Computed values

Compound & Symmetry & Case & Method & Remark & Result \\
\hline
Fr2WOCl5 & I4mm & - & DFT-PBEsol & - & elastic modulus C44 7.06 GPa; VRH Poisson's ratio 0.284; longitudinal wave velocity of the polycrystalline aggregate 1.927 km/s; polycrystalline transverse sound velocity 1.059 km/s; Debye temperature from elastic wave velocities 113.1 K \\
wolframite-type GaTaO4 & P2/c & +2.4% biaxial strain in the (001) plane, other dimensions held & B3LYP & - & computed Eg (direct) 5.421 eV; energy relative to the unstrained structure 17.47 meV atom⁻¹; mean in-plane stress σ∥ (positive = tensile) 10.06 GPa \\
PtAg2In & I-4m2 & - & DFT-HSE06 & - & average DOS within approximately ±0.2 eV of the Fermi level 0.289 states/eV per atom; average vF 12.33 10⁵ m/s \\
RbCdBiI6 & P312 & at 1.5 GPa & DFT-HSE06 & - & volume per atom 43 Å3/atom \\
Tl2H2I3Br & Fmm2 & +0.5% biaxial strain in the (001) plane & DFT (LDA) & - & computed energy band gap 1.3 eV \\
Cd2YSnN & P4/mmm & - & DFT-PBEsol & - & volume per atom 20 Å3/atom \\
Ir3Rh & P4/mmm & - & DFT-HSE06 & - & formation enthalpy 0.0 eV/atom \\
Co4Ga3Ge & P4/mmm & +0.5% uniaxial strain along [110] & PET-OMat-S (machine-learned potential) & - & frequency of the lowest Γ-point optical mode (negative values denote imaginary frequencies) 71.63 cm⁻¹ \\
TaNi2Cu & I4/mmm & - & DFT-PBEsol & - & elastic modulus C13 193.0 GPa; elastic modulus C33 309.0 GPa; elastic modulus C44 117.6 GPa; orientationally averaged unscreened plasma frequency 2.680 eV; bare in-plane plasma frequency ωp,ab 2.839 eV; Drude plasma energy ħω_p along the c axis 2.329 eV \\
wurtzite GeC & P6_3mc & - & WC & - & enthalpy of mixing ΔH_mix with respect to pure P63/mmc germanium and P63/mmc carbon 402.5 meV atom⁻¹ \\
MgCdSeS & Cc & - & TASK & - & harmonic mean of the directional hole effective masses 0.695 mₑ \\
SrNbNO2 & P4mm & - & DFT-r2SCAN & - & B0 92 GPa \\
Mo3RhPt2 & P4/mmm & on the lattice of Ta3RhPt2 & DFT-PBEsol & - & average nearest-neighbor distance 2.783 Å; mean bond length between the Mo site and its 12 nearest neighbours 2.812 Å \\
SnSiO4 & Cmmm & +2% biaxial strain in the (010) plane & DFT (LDA) & - & computed Eg (direct) 1.663 eV \\
GeBi4Te7 & P-3m1 & -1% biaxial strain in the (0001) plane & GFN1-xTB (tight binding) & without LO-TO splitting & top zone-centre optical mode 197 cm⁻¹ \\
Cd2HgZnTe4 & Pm & - & DFT-r2SCAN & - & volume per atom 34 Å3/atom \\